Simulation summary

GaAl3AsP2Bi in Cm was studied in DFT (LDA), where its energy of mixing from GaAl3P3Bi and GaAl3As3Bi in the R3m structure equals 2.394 meV/atom.